DFT results

r2SCAN predicts that Zr3VFe4 in P4/mmm has a spectral reflectance R(λ) at 450 nm of 49 %, a spectral reflectance R(λ) at 550 nm of 52 %, a spectral reflectance R(λ) at 633 nm of 52 % and a spectral reflectance R(λ) at 650 nm of 53 %.
r2SCAN gives Ca3PdAg8 in R3m a L* of 86, a redness (a*) of 1, a CIELAB yellow-blue coordinate b* of 6 and a C* value in CIELAB color space of 6.
r2SCAN+U predicts that V2O3F in Amm2 has an electron effective mass of 6.10 m0.
r2SCAN predicts that Hf3FeN in Cmcm has a computed band gap including spin-orbit coupling of 0.00 eV.
r2SCAN predicts that Sr3Mg2Ag7 in R-3m has an Im ε_inter at ħω = 0.5 eV of 152, an Im ε_inter at ħω = 0.75 eV of 78, an Im ε_inter at ħω = 1 eV of 37, an Im ε_inter at ħω = 1.25 eV of 18, an Im ε_inter at ħω = 1.5 eV of 11 and an Im ε_inter at ħω = 2 eV of 6.0.
r2SCAN+rVV10 predicts that Na3Ca2PaTe6 in C2/m has a DOS effective mass m_d* of the conduction band of 24 m0, a conduction-band effective DOS at room temperature of 2.9e+21 cm⁻³, a splitting between the lowest and second-lowest conduction bands of 0.11 eV, an effective mass of holes of 1.5 m0, a valence-band density-of-states effective mass of 4.0 m0 and an effective density of states in the valence band at room temperature of 2e+20 cm⁻³.
r2SCAN gives chromium dihydride (CrH2) in I4/mmm a highest spin moment in any atom-centred sphere of 2.45 Bohr magnetons.
r2SCAN gives Au2F in C2 a volume per atom of 15.7 A^3/atom.
r2SCAN+U gives TlNiPdF5 in Imma a magnitude of m_s(Ni) with SOC of 1.74 Bohr magnetons.
r2SCAN gives ThCu4Si3 in P4/mmm an average net Bader charge per Th atom of 1.77 e, an average net Bader charge per Cu atom of -0.17 e and an average net Bader charge per Si atom of -0.36 e.
r2SCAN predicts that Zr6TiIn5 in P2/m has a principal component of the electric field gradient at the titanium site of 1.46 ×10²¹ V/m², an EFG asymmetry parameter η at the Ti site of 0.89, a size of the Ti NMR quadrupolar coupling C_Q of 8.75 MHz and a position of the highest-frequency peak in the titanium NQR spectrum of 1.72 MHz.
r2SCAN predicts that Nb2Ni2Sn in Cmmm has a volume per atom of 15.5 A^3/atom.